Simulation summary

amorphous ZrF4, reaction Zr* + pyridine(g) → Zr(py)* (py = pyridine) at a top Zr atom (originally bonded to 6 F), 1.39 nm² cell
functional: HSE06-D3(BJ)//r2SCAN+rVV10
remark: not checked against measurements; one site of one small amorphous model
reaction energy of the ligand's uptake: -1.52 eV

clean (110) surface of molybdenum, band of the rock of CH2 bonded to C and Zn (one mode per cell) at the reacting site after the step ZnEt2 → ZnEt* + Et*, computational cell 1.1 nm² in area
functional: r2SCAN+rVV10
remark: the product may have lower forms
share of the named motion in the band: 73 %

amorphous In-Ga mixed oxide with a molar In-to-Ga ratio of 1:2, O atom (bonded to 1 In and 2 Ga; 2.78 Å from the defect) at an O vacancy (charge 0; the missing O was bonded to 1 In and 3 Ga; nearest metals Ga at 1.6 Å, Ga at 1.7 Å, Ga at 2.3 Å, In at 2.7 Å and Ga at 3.2 Å)
functional: r2SCAN
remark: not checked against measurements; a learned potential made the glass; with the core hole its sign may differ
initial-state O 1s binding-energy shift (relative to its element's mean in the defect-free film): 0.37 eV
initial-state O 1s binding-energy shift (relative to the same atom without the defect): 0.22 eV

oxidative attack of aqueous HO2⁻ on the Si–Ge bond of the Si(OH)3–Ge(GeH3)3 cluster model of SiGe, multistep oxidation in 1 M etchant with 3 extra explicit solvent waters
functional: ωB97M-V/SMD//B3LYP-D4
remark: this method missed its lab check
Gibbs energy of the first transition state relative to the separated reactants (Si-O forms, 25 °C): 14.2 kJ/mol
Gibbs energy of the intermediate relative to the separated reactants (adduct, 25 °C): -9.2 kJ/mol
Gibbs energy of the second transition state relative to the separated reactants (Ge-O forms, Si-Ge breaks, O-O breaks and H transfer, 25 °C): 5.5 kJ/mol
Gibbs energy of the product complex relative to the separated reactants (25 °C): -456.5 kJ/mol

bare a-InGaZnO4 surface, one impact of a neutral 15 eV Ar atom, normal incidence, impact parameters 0.86 Å to O (2.0 Å deep) and 1.02 Å to Zn (2.0 Å deep), slab at 0 K, depth measured from the topmost host atom, positive inward
functional: r2SCAN molecular dynamics
remark: the total energy wasn't well conserved; one trajectory, not a mean; a learned potential made the glass
kinetic energy of the slab (at 514.7 fs): 3.68 eV

MoSi2 (I4/mmm), cleavage through a sheet of interstitial B in the (001) plane, C11b structure, 2.44 B per nm² or 1 per 4 primitive cells of the plane, neutral cell, cut between atomic planes 1.33 Å apart, with Si outermost on both sides
functional: r2SCAN
rigid separation energy (at a rigid opening of 2.2 Å): 3.966 J/m²
rigid separation energy (rigidly separated, far apart): 4.307 J/m²

a-In–Ga–Zn–O with cation ratio In:Ga:Zn = 3:1:1, O atom (bonded to 1 In, 1 Ga and 2 Zn; 3.14 Å from the defect) at interstitial H (charge -1; as H on metal; nearest metals Zn at 1.6 Å, Ga at 1.8 Å, In at 3.1 Å, In at 3.3 Å and In at 3.3 Å)
functional: r2SCAN
remark: not checked against measurements; a learned potential made the glass; usually not the lowest form at this charge; without the cell's charged background, about 0.2 eV higher per unit of positive charge; with the core hole its sign may differ
initial-state O 1s binding-energy shift (relative to its element's mean in the defect-free film): 0.37 eV
initial-state O 1s binding-energy shift (relative to the same atom without the defect): -0.02 eV

hexagonal La2O3 (P-3m1), Hf on La's site next to a vacancy of La, charge +1, spin 1/2, about C1 symmetry, nucleus: La with 8 O at 2.29 to 2.95 Å, 2.79 Å from the atom with the most spin
functional: HSE06
remark: a lower, rearranged state exists; the isotropic part lacks core polarization
principal ¹³⁹La hyperfine value (smallest in size): -4.93 MHz
principal ¹³⁹La hyperfine value (middle in size): -12.1 MHz
principal ¹³⁹La hyperfine value (largest in size): -15.3 MHz

amorphous Ga-Zn oxide (Ga:Zn = 2:1), Ga atom (bonded to 4 O; 3.43 Å from the defect) at an O vacancy (charge 0; the missing O was bonded to 3 Ga; nearest metals Ga at 1.4 Å, Ga at 1.5 Å, Ga at 2.8 Å, Ga at 3.4 Å and Ga at 3.6 Å)
functional: LAK on r2SCAN geometries
remark: such values missed their lab check; a learned potential made the glass; includes a lasting rearrangement of the glass
quadrupole coupling C_Q of ⁷¹Ga: -20.4 MHz

aluminium nitride (AlN) (P6_3mc), substitutional P on the N site at a pure-edge threading dislocation (b = a), Burgers vector 1/3⟨11-20⟩, line along [0001], glide plane (1-100), core structure: 4 ring, one defect per 10.0 Å of line
functional: r2SCAN
distance from P to its nearest atom (in the bulk, charge 0): 2.19 Å
Löwdin charge of P (in the bulk, charge 0): -0.51 e
relaxation volume (in the bulk, charge 0): 15.2 Å³

Ti2AlC (P6_3/mmc), Re_i defect
functional: PBEsol on r2SCAN geometries
remark: not checked against measurements
solution energy (against bulk Re): 1.84 eV

bare Cu(110), ordered monolayer of the phosphonic acid C8H19O3P (R-PO(OH)2 → RPO3H* + ½ H2, R = octyl), 3.19 molecules per nm², 2 per cell
functional: r2SCAN+rVV10 on rev-vdW-DF2 geometries
remark: not checked against measurements; a thicker slab binds a little more weakly
reaction energy per molecule (from the uncoated surface and the gas, negative if favourable): -2.73 eV

Dy2O3 (Ia-3), interstitial Fe
functional: r2SCAN with HSE06 band edges
remark: a lower state may be missing; less sure for a partly filled d or f shell; an unsure finite-size correction; the carriers may be the host's own; a charge may not be stable; the host's gap may be too narrow
transition level above valence band (+4/+3): 0.41 eV
transition level below conduction band (+4/+3): 5.04 eV

gaseous ZnCl(hmds), name: (bis(trimethylsilyl)amido)chlorozinc
functional: G0W0@ωB97X-D3(BJ)//ωB97X-D3(BJ)
remark: not checked against measurements
binding energy of occupied level 14 (counted from the highest, with levels of like energy grouped): 15.1 eV
binding energy of occupied level 15 (counted from the highest, with levels of like energy grouped): 16.3 eV
binding energy of occupied level 16 (counted from the highest, with levels of like energy grouped): 17.7 eV
binding energy of occupied level 17 (counted from the highest, with levels of like energy grouped): 17.8 eV
binding energy of occupied level 18 (counted from the highest, with levels of like energy grouped): 22.1 eV
binding energy of occupied level 19 (counted from the highest, with levels of like energy grouped): 22.7 eV

Si-Ge bond breaking by OH⁻(aq) in SiGe modeled as a SiH2(GeH3)-GeH3 cluster, plus 6 explicit H2O, etchant conc. 1 M, proceeding associatively
functional: PBE0-D3(BJ)/SMD//B3LYP-D4
remark: this method missed its lab check
Gibbs energy of the product complex relative to the separated reactants (25 °C): -42.6 kJ/mol

F-terminated Ge(111) with one F per top-layer Ge atom, etch step (*Ge)3GeF + H2O(g) → (*Ge)2GeF(OH) + *GeH (H2O breaking the Ge-Ge back bond), periodic surface cell, 1.25 nm² in area
functional: transition-state theory on ωB97M-V//r2SCAN+rVV10
remark: r2SCAN+rVV10 missed its lab check on barriers
log10 of the rate of crossing the barrier in s⁻¹ (from the gas at 1 Torr, per free site, 25 °C): -21.5
log10 of the rate of crossing the barrier in s⁻¹ (from the gas at 1 Torr, per free site, 250 °C): -11.4
log10 of the rate of crossing the barrier in s⁻¹ (from the gas at 1 Torr, per free site, 600 °C): -5.9
log10 of the rate constant of crossing the barrier in s⁻¹ (from the adsorbed state, 25 °C): -20.1
log10 of the rate constant of crossing the barrier in s⁻¹ (from the adsorbed state, 250 °C): -6.4
log10 of the rate constant of crossing the barrier in s⁻¹ (from the adsorbed state, 600 °C): 1.0